Calculated properties

formula & system & method & remark & result \\
\hline
NH₂/NH-terminated amorphous Si₃N₄ (4.3 NH₂/nm², 4.3 NH/nm²) & (cyclopentadienyl)tris(dimethylamido)hafnium adsorbed on a full inhibitor layer of butylamine (bound by BuNH2 → C4H11N*; 1.7 per nm²), less one molecule per cell,, 1.16 nm² surface unit cell, gas-phase pressure of 10 Pa & transition-state theory on rev-vdW-DF2//r²SCAN+rVV10 & not checked against measurements; one patch of a glass that a learned potential made; the slab has a lower form; with estimated vibrations & log10 of the equilibrium fractional coverage by the intact molecule at 250 °C, ignoring reactions -5.9 \\
bare rhodium(111) & butanethiol adsorbed, 0.99 nm² surface unit cell, gas-phase pressure of 10 Pa & transition-state theory on rev-vdW-DF2//r²SCAN+rVV10 & this method missed its lab check on desorption; its electronic state is in doubt; r2SCAN+rVV10's magnetism here may be an artefact & log10 of the equilibrium fractional coverage by the intact molecule at 250 °C, ignoring reactions 0.0 \\
a-InGaZnO₄ (6.9 OH/nm²) & Mo(CO)6 adsorbed, 1.16 nm² surface unit cell, gas-phase pressure of 10 Pa & transition-state theory on ωB97M-V//r²SCAN+rVV10 & not checked against measurements; one patch of a glass that a learned potential made; the slab has a lower form & log10 of the equilibrium fractional coverage by the intact molecule at 250 °C, ignoring reactions -6.5 \\
bare tungsten(110) & (cyclopentadienyl)trimethoxohafnium adsorbed on a full inhibitor layer of acetylacetone (enol) (bound by Hacac → C5H7O2* + ½ H2; 2.7 per nm²), less one molecule per cell,, 1.48 nm² surface unit cell, gas-phase pressure of 10 Pa & transition-state theory on optB88-vdW//r²SCAN+rVV10 & not checked against measurements; with estimated vibrations & log10 of the equilibrium fractional coverage by the intact molecule at 250 °C, ignoring reactions -0.9 \\
amorphous HfO2 with 6.7 OH per nm² & (cyclopentadienyl)tris(dimethylamido)hafnium adsorbed on a full inhibitor layer of butylphosphonic acid (bound by BuPO3H2 + OH* → PC4H10O3* + H2O; 3.3 per nm²), less one molecule per cell,, 1.19 nm² cell, gas at 10 Pa & transition-state theory on optB88-vdW//r²SCAN+rVV10 & not checked against measurements; one patch of a glass that a learned potential made; with estimated vibrations & log10 of the equilibrium fractional coverage by the intact molecule at 250 °C, ignoring reactions -1.7 \\
TiN (100), bare & HfCl4 adsorbed on a full inhibitor layer of ethanol (bound by EtOH → C2H5O* + ½ H2; 6.7 per nm²), 1.78 nm² surface unit cell, gas-phase pressure of 10 Pa & transition-state theory on optB88-vdW//r²SCAN+rVV10 & not checked against measurements; with estimated vibrations & log10 of the equilibrium fractional coverage by the intact molecule at 250 °C, ignoring reactions -8.8 \\
amorphous Si2N2O with 1.7 NH2, 3.4 OH and 3.4 NH per nm² & aniline adsorbed, 1.18 nm² cell, gas at 10 Pa & transition-state theory on optB88-vdW//r²SCAN+rVV10 & not checked against measurements; one patch of a glass that a learned potential made; the slab has a lower form & log10 of the equilibrium fractional coverage by the intact molecule at 250 °C, ignoring reactions -5.0 \\
bare Mo(110) & H2 adsorbed on a full inhibitor layer of diethyl sulfide (bound by Et2S → C2H5S* + C2H5*; 2.6 per nm²), 1.54 nm² cell, gas at 10 Pa & transition-state theory on rev-vdW-DF2//r²SCAN+rVV10 & r2SCAN+rVV10 missed its lab check on layers' densities and losses; the reference surface relaxed to a lower form & log10 of the equilibrium fractional coverage by the intact molecule at 250 °C, ignoring reactions -6.7 \\
dried a-SiO₂ substrate with strained Si exposed at the surface and free OH at 1.4 groups/nm² & Si3H8 adsorbed, 1.45 nm² surface unit cell, gas-phase pressure of 10 Pa & transition-state theory on optB88-vdW//r²SCAN+rVV10 & not checked against measurements; one patch of a glass that a learned potential made; the slab has a lower form & log10 of the equilibrium fractional coverage by the intact molecule at 250 °C, ignoring reactions -6.4 \\
a-Al₂O₃ (7.2 OH/nm²) & MoO2Cl2 adsorbed on a full inhibitor layer of isopropanol (bound by iPrOH + OH* → C3H7O* + H2O; 3.6 per nm²), 1.11 nm² surface unit cell, gas-phase pressure of 10 Pa & transition-state theory on optB88-vdW//r²SCAN+rVV10 & not checked against measurements; one patch of a glass that a learned potential made; the slab has a lower form; with estimated vibrations & log10 of the equilibrium fractional coverage by the intact molecule at 400 °C, ignoring reactions -10.1 \\
bare copper(111) & HfCl4 adsorbed on a full inhibitor layer of methanesulfonic acid (bound by MeSO3H → CH3SO3* + ½ H2; 5.4 per nm²), less one molecule per cell,, 1.48 nm² surface unit cell, gas-phase pressure of 10 Pa & transition-state theory on rev-vdW-DF2//r²SCAN+rVV10 & not checked against measurements; the inhibitors move aside, over an unknown barrier; the reference layer relaxed to a lower form; with estimated vibrations & log10 of the equilibrium fractional coverage by the intact molecule at 250 °C, ignoring reactions 0.0 \\
bare ruthenium(0001) & (dimethylamino)dimethyl(octyl)silane adsorbed, 1.57 nm² surface unit cell, gas-phase pressure of 10 Pa & transition-state theory on r²SCAN+rVV10 & crowded by its periodic images & log10 of the equilibrium fractional coverage by the intact molecule at 250 °C, ignoring reactions 0.0 \\